We ran PBEsol on Si: silicon with 3 Au added and 1 Si removed, in charge state −1, structure 6f004b and found that its E − E_initial is 0.00 eV.
We ran PBEsol on HfO2: the (−111) surface of monoclinic HfO2 with 3 O and 2 H added, structure 83c798 and found that its E − E_initial is -0.54 eV.